Compound, Symmetry, Method, Result, experiment
K2NaI3, Immm, r2SCAN+rVV10 shifted to the HSE06 gap, static index of refraction (electronic only) 1.76; high-frequency dielectric constant 3.11; optical constant n at 589 nm 1.80; zero-frequency electronic birefringence Δn(0) 0.002; optical anisotropy Δn (589 nm) 0.003; Vd 26, -
ClI4Tl5, I4, r2SCAN+rVV10 shifted to the HSE06 gap, static index of refraction (electronic only) 2.35; high-frequency dielectric constant 5.52; optical constant n at 589 nm 2.53; zero-frequency electronic birefringence Δn(0) 0.003; optical anisotropy Δn (589 nm) 0.005; energy at which direct absorption first reaches 1 per micrometre 2.75 eV, -
AlCl6HgNa, C2, r2SCAN+rVV10 shifted to the HSE06 gap, static index of refraction (electronic only) 1.66; high-frequency dielectric constant 2.77; optical constant n at 589 nm 1.69; zero-frequency electronic birefringence Δn(0) 0.153; optical anisotropy Δn (589 nm) 0.168; Vd 40, -
SrAlON, Pca21, r2SCAN shifted to the HSE06 gap, static index of refraction (electronic only) 1.93; high-frequency dielectric constant 3.73; optical constant n at 589 nm 1.97; zero-frequency electronic birefringence Δn(0) 0.073; optical anisotropy Δn (589 nm) 0.084; Vd 30, -
alpha-copper niobate, -, r2SCAN shifted to the HSE06 gap, static index of refraction (electronic only) 2.18; high-frequency dielectric constant 4.75; optical constant n at 589 nm 2.23; zero-frequency electronic birefringence Δn(0) 0.149; optical anisotropy Δn (589 nm) 0.160; Vd 31, -
Br6Mg2V, C2/m, r2SCAN+U+rVV10 shifted to the HSE06 gap, static index of refraction (electronic only) 1.85; high-frequency dielectric constant 3.44; optical constant n at 589 nm 1.89; zero-frequency electronic birefringence Δn(0) 0.038; optical anisotropy Δn (589 nm) 0.042; Vd 39, -
CCl5Pr3, C2/c, r2SCAN+rVV10 shifted to the HSE06 gap, static index of refraction (electronic only) 2.15; high-frequency dielectric constant 4.64; optical constant n at 589 nm 2.28; zero-frequency electronic birefringence Δn(0) 0.100; optical anisotropy Δn (589 nm) 0.133; Vd 11, -
cobalt trifluoride, P4/mbm, r2SCAN+U shifted to the HSE06 gap, static index of refraction (electronic only) 1.62; high-frequency dielectric constant 2.63; optical constant n at 589 nm 1.66; zero-frequency electronic birefringence Δn(0) 0.051; optical anisotropy Δn (589 nm) 0.058; Vd 20, "CoF3 (R-3c): refractive index = 1.703 (at 589 nm, in the basal plane)"
Ba4Ge3S9Cl2, P63, r2SCAN+rVV10 shifted to the HSE06 gap, static index of refraction (electronic only) 2.13; high-frequency dielectric constant 4.53; optical constant n at 589 nm 2.21; zero-frequency electronic birefringence Δn(0) 0.012; optical anisotropy Δn (589 nm) 0.011; Vd 19, -
CH5BN2S, Pnma, r2SCAN+rVV10 shifted to the HSE06 gap, static index of refraction (electronic only) 1.80; high-frequency dielectric constant 3.26; optical constant n at 589 nm 1.85; zero-frequency electronic birefringence Δn(0) 0.310; optical anisotropy Δn (589 nm) 0.348; Vd 26, -
C16H20INO2, P-1, r2SCAN+rVV10 shifted to the HSE06 gap, static index of refraction (electronic only) 1.94; high-frequency dielectric constant 3.75; optical constant n at 589 nm 2.18; zero-frequency electronic birefringence Δn(0) 0.678; optical anisotropy Δn (589 nm) 1.147; energy at which direct absorption first reaches 1 per micrometre 2.67 eV, -
Br5InTl2, I4mm, r2SCAN+rVV10 shifted to the HSE06 gap, static index of refraction (electronic only) 1.97; high-frequency dielectric constant 3.87; optical constant n at 589 nm 2.04; zero-frequency electronic birefringence Δn(0) 0.061; optical anisotropy Δn (589 nm) 0.072; Vd 19, -
GdTi2O5, Pbam, r2SCAN+U shifted to the HSE06 gap, static index of refraction (electronic only) 2.28; high-frequency dielectric constant 5.20; optical constant n at 589 nm 2.55; zero-frequency electronic birefringence Δn(0) 0.104; optical anisotropy Δn (589 nm) 0.297; energy at which direct absorption first reaches 1 per micrometre 1.80 eV, -
CeCl6Co, P-1, r2SCAN+U+rVV10 shifted to the HSE06 gap, static index of refraction (electronic only) 2.00; high-frequency dielectric constant 4.00; optical constant n at 589 nm 2.14; zero-frequency electronic birefringence Δn(0) 0.149; optical anisotropy Δn (589 nm) 0.214; energy at which direct absorption first reaches 1 per micrometre 2.70 eV, -
HfIn2MgO6, R3, r2SCAN shifted to the HSE06 gap, static index of refraction (electronic only) 1.96; high-frequency dielectric constant 3.83; optical constant n at 589 nm 2.00; zero-frequency electronic birefringence Δn(0) 0.051; optical anisotropy Δn (589 nm) 0.055; Vd 35, -
Cl6Cs2NaNp, I4/m, r2SCAN+rVV10 shifted to the HSE06 gap, static index of refraction (electronic only) 1.65; high-frequency dielectric constant 2.73; optical constant n at 589 nm 1.67; zero-frequency electronic birefringence Δn(0) 0.020; optical anisotropy Δn (589 nm) 0.025; Vd 45, -
CeCs3Se8Y3, R-3m, r2SCAN+rVV10 shifted to the HSE06 gap, static index of refraction (electronic only) 2.26; high-frequency dielectric constant 5.09; optical constant n at 589 nm 2.49; zero-frequency electronic birefringence Δn(0) 0.158; optical anisotropy Δn (589 nm) 0.319; energy at which direct absorption first reaches 1 per micrometre 2.33 eV, -
BaSrSnO4, Cmcm, r2SCAN shifted to the HSE06 gap, static index of refraction (electronic only) 1.90; high-frequency dielectric constant 3.62; optical constant n at 589 nm 1.94; zero-frequency electronic birefringence Δn(0) 0.036; optical anisotropy Δn (589 nm) 0.039; Vd 38, -
F5FeSc, P21/c, r2SCAN+U shifted to the HSE06 gap, static index of refraction (electronic only) 1.49; high-frequency dielectric constant 2.22; optical constant n at 589 nm 1.50; zero-frequency electronic birefringence Δn(0) 0.025; optical anisotropy Δn (589 nm) 0.027; Vd 59, -
antifluorite sodium polonide, -, r2SCAN+rVV10 shifted to the HSE06 gap, static index of refraction (electronic only) 2.20; high-frequency dielectric constant 4.84; optical constant n at 589 nm 2.54; energy at which direct absorption first reaches 1 per micrometre 2.01 eV; calculated absorption onset energy minus bandgap 0.02 eV; energy at which direct absorption first reaches 10 per micrometre 3.04 eV, -
N8Na4TiU3, C2, r2SCAN shifted to the HSE06 gap, static index of refraction (electronic only) 2.53; high-frequency dielectric constant 6.42; optical constant n at 589 nm 2.81; zero-frequency electronic birefringence Δn(0) 0.599; optical anisotropy Δn (589 nm) 0.897; energy at which direct absorption first reaches 1 per micrometre 2.42 eV, -
AcZnAsO, P4/nmm, r2SCAN shifted to the HSE06 gap, static index of refraction (electronic only) 2.87; high-frequency dielectric constant 8.23; optical constant n at 589 nm 3.18; zero-frequency electronic birefringence Δn(0) 0.220; optical anisotropy Δn (589 nm) 0.364; energy at which direct absorption first reaches 1 per micrometre 2.69 eV, -
CdRhF6, R-3, r2SCAN shifted to the HSE06 gap, static index of refraction (electronic only) 1.73; high-frequency dielectric constant 3.01; optical constant n at 589 nm 1.86; zero-frequency electronic birefringence Δn(0) 0.048; optical anisotropy Δn (589 nm) 0.153; energy at which direct absorption first reaches 1 per micrometre 2.24 eV, -
PrTe6Tl3Y2, C2/m, r2SCAN+rVV10 shifted to the HSE06 gap, static index of refraction (electronic only) 2.99; high-frequency dielectric constant 8.95; optical constant n at 589 nm 3.51; zero-frequency electronic birefringence Δn(0) 0.053; optical anisotropy Δn (589 nm) 0.054; energy at which direct absorption first reaches 1 per micrometre 2.26 eV, -
AsNb3O24P6, R3, r2SCAN shifted to the HSE06 gap, static index of refraction (electronic only) 1.85; high-frequency dielectric constant 3.42; optical constant n at 589 nm 1.91; zero-frequency electronic birefringence Δn(0) 0.017; optical anisotropy Δn (589 nm) 0.020; Vd 17, -
Cs2GeOSeS, C2/m, r2SCAN+rVV10 shifted to the HSE06 gap, static index of refraction (electronic only) 1.89; high-frequency dielectric constant 3.58; optical constant n at 589 nm 1.95; zero-frequency electronic birefringence Δn(0) 0.221; optical anisotropy Δn (589 nm) 0.263; Vd 22, -
FrI2K, R-3m, r2SCAN+rVV10 shifted to the HSE06 gap, static index of refraction (electronic only) 1.73; high-frequency dielectric constant 3.00; optical constant n at 589 nm 1.77; zero-frequency electronic birefringence Δn(0) 0.011; optical anisotropy Δn (589 nm) 0.013; Vd 27, -
C14H14Br2NbO4, C2/c, r2SCAN+rVV10 shifted to the HSE06 gap, static index of refraction (electronic only) 1.86; high-frequency dielectric constant 3.45; optical constant n at 589 nm 2.01; zero-frequency electronic birefringence Δn(0) 0.058; optical anisotropy Δn (589 nm) 0.162; energy at which direct absorption first reaches 1 per micrometre 2.12 eV, -
Ca2HfO4, Pbca, r2SCAN shifted to the HSE06 gap, static index of refraction (electronic only) 1.88; high-frequency dielectric constant 3.54; optical constant n at 589 nm 1.91; zero-frequency electronic birefringence Δn(0) 0.020; optical anisotropy Δn (589 nm) 0.021; Vd 44, -
Cl7K3V, Cm, r2SCAN+U+rVV10 shifted to the HSE06 gap, static index of refraction (electronic only) 1.85; high-frequency dielectric constant 3.44; optical constant n at 589 nm 2.13; zero-frequency electronic birefringence Δn(0) 0.091; optical anisotropy Δn (589 nm) 0.307; energy at which direct absorption first reaches 1 per micrometre 2.23 eV, -
Cl2Cs2F4Pa, C2/m, r2SCAN+rVV10 shifted to the HSE06 gap, static index of refraction (electronic only) 1.57; high-frequency dielectric constant 2.45; optical constant n at 589 nm 1.58; zero-frequency electronic birefringence Δn(0) 0.054; optical anisotropy Δn (589 nm) 0.056; Vd 64, -
Ca12Al14O33, I-4, r2SCAN shifted to the HSE06 gap, static index of refraction (electronic only) 1.62; high-frequency dielectric constant 2.62; optical constant n at 589 nm 1.64; zero-frequency electronic birefringence Δn(0) 0.010; optical anisotropy Δn (589 nm) 0.010; Vd 43, "Ca12Al14O33 (cubic, I-43d): refractive index = 1.608 (at 589 nm, may contain some hydroxyl)"